triclinic Ge3Se5O [P1, triclinic] by AM05 (remark: doubtful: it includes the strain energy of another functional's geometry) → ΔH_mix relative to GeO2 (P3121) and GeSe2 (P3121) 40.09 meV per atom